Computed values

Within PBEsol ΔSCF on r²SCAN+rVV10 geometries, a Si atom (in a molecule with no bond to the surface; bonded to 3 Cl and Si; one of 2 alike) of intact adsorbed Si2Cl6 on a-SiO2 (4.1 OH/nm²) (surface coverage 0.69 nm⁻²) (remark: not checked against measurements; one small patch, and a learned potential made the glass; the surface is metastable, as it has a lower form) is found to have a Si 2p3/2 CLS vs. the Si site with 3 Cl and one Si as bonded neighbors in gas-phase Si2Cl6 of -0.60 eV.